Computed values

the aqueous cleavage of the Sc-N bond of ScF2(H2O)-NHSc(OH)2(H2O) (a cluster model of ScN) by OH⁻ (3 further explicit waters, etchant at 1 mol/L, hydrolysis) was studied in ωB97M-V/C-PCM//B3LYP-D4 (remark: this method missed its lab check; the change with temperature is unreliable; the metal has fewer neighbors than in many solids, so may react far more easily than its film; the metal may hold too few waters; ωB97M-V's barriers on metals are below measured ones; forms with a further bridge, which can be much lower, were left out), where its log10 of the pseudo-first-order Eyring rate constant per bond in s⁻¹ at 80 °C and 1 mol/L etchant equals 5.6.

the reaction SiCl* → Cl* + Si* on Si-terminated NiSi2(111) precovered with 15.6 Si per nm² (surface cell area 1.15 nm²) was studied in optB88-vdW//rev-vdW-DF2 (remark: the same calculation in rev-vdW-DF2 missed its lab check on clean surfaces' barriers; the surface itself rearranges; the barrier may be too high, as the path starts above the reactants' lowest state), where its E$_{a}$ from the adsorbed reactant equals 1.12 eV and its reverse barrier referenced to the products adsorbed separately equals 0.94 eV.